According to HSE, a neutral V vacancy (site 2 of 2) in Ta3NbV2C6 in P4mm (48-atom cell, from the pure elements) (remark: doubtful: it includes the strain energy of another functional's geometry) has an E_form of 4.17 eV.